| formula | space group | system | functional | density of electronic states g(E) within roughly 0.2 eV on either side of the Fermi level [states/eV per atom] | maximum local spin moment [μB] |
|---|---|---|---|---|---|
| CoAgAl2 | P4/mmm, No. 123 | (1 1 0)-oriented surface, 4.1 Å film | DFT-LDA | 0.707 | 0.627 |